First-principles data

LDA predicts that Pd9FeMn2 (P4/mmm) (remark: doubtful) has a density of states within about 0.4 eV of the Fermi level of 0.918 states/eV per atom and a spin polarisation near the Fermi level of -4.08 %.
PBEsol predicts that SiGe (R-3m) (+1.5% biaxial strain in the (0001) plane) has a lattice constant a of 3.988 Å, a lattice constant c of 19.14 Å, a density of 3.807 g/cm³, a mean distance to the nearest neighbour of 2.410 Å, a shortest distance from Ge to its first shell of neighbours of 2.410 Å and a longest distance from Ge to its first shell of neighbours of 2.450 Å.
PBEsol gives HfSi2O6 (C222) a density of 3.586 g/cm³, a mean distance to the nearest neighbour of 1.657 Å, a lattice constant a of 5.188 Å, a lattice constant b of 9.853 Å, a lattice constant c of 5.990 Å and a mean distance from the Hf site to its 4 nearest neighbours of 1.935 Å.
PET-OMat-S (machine-learned potential) gives Co2NiPt (P4mm) an elastic constant C11 of 153.0 GPa, an elastic constant C12 of 255.4 GPa, an elastic constant C13 of 184.1 GPa, an elastic constant C33 of 256.0 GPa and an elastic constant C44 of 120.3 GPa.
PBE predicts that Cs2HF (R-3m) (-1.2% uniaxial strain along [0001]) has a lowest optical phonon at the zone centre (negative if imaginary) of 38.60 cm⁻¹.
HSE06@PBE predicts that AlGaInN3 (P3m1) ((11-20) plane strained biaxially by +1.5%) has a calculated band gap of 2.16 eV.
PET-OMAD-S (machine-learned potential) gives ordered In0.25Ga0.75P (P3m1) a volume of 21.4 Å³ per atom.
HSE06@PBE gives HgBr2 (P42/nmc) ((001) plane strained biaxially by -3%) a calculated smallest direct gap of 2.449 eV. Measurements on unstrained HgBr2 (Cmc21) find a band gap of 3.6 eV.
MACE-MPA-0 (machine-learned potential) gives Hf2ZrGeSe8 (R3m) a lowest optical phonon at the zone centre (negative if imaginary) of -55.83 cm⁻¹.
PBEsol predicts that Pt3CoSiGe3 (Pm) (at the lattice parameters of CoNi3SiGe3) has a mean distance to the nearest neighbour of 2.306 Å and a mean distance from the Pt site to its 10 nearest neighbours of 2.550 Å.
PBE predicts that TaVMoSi6 (P2) has a density of states within about 0.2 eV of the Fermi level of 0.405 states/eV per atom.
WC predicts that YLaN2 (R-3m) has an energy relative to the C2/m order of -11.81 meV/atom.